ωB97M-V/SMD//B3LYP-D4 with no outer waters gives Mg(C2H4O7P2)(H2O)4²⁻ (aq) (octahedral, singlet, ligand bound by 2 phosphoryl O, protonated at alcohol O; ligand, in any protonation state: 1-hydroxyethane-1,1-diphosphonate) a Wiberg bond order from Mg to the ligand's phosphoryl O of 0.11, a minimum Mg–water Wiberg bond order of 0.08 and a largest Wiberg index between magnesium and any aqua ligand of 0.09. ωB97M-V/SMD//B3LYP-D4 with no outer waters predicts that aqueous [Mg(HPO4)(H2O)5] (octahedral, singlet, ligand bound by 1 phosphoryl O, protonated at phosphoryl O; ligand, in any protonation state: phosphate) has a Wiberg bond order from Mg to the ligand's phosphoryl O of 0.12 and a Mg–OH2 Wiberg bond index of 0.09. ωB97M-V/SMD//B3LYP-D4 with no outer waters predicts that [Mg(C2H6O7P2)(H2O)4]⁰(aq) (octahedral, singlet, ligand bound by 2 phosphoryl O, protonated at alcohol O and phosphoryl O ×2; ligand, in any protonation state: 1-hydroxyethane-1,1-diphosphonate) has a Wiberg bond order from Mg to the ligand's phosphoryl O of 0.11 and a Mg–OH2 Wiberg bond index of 0.09.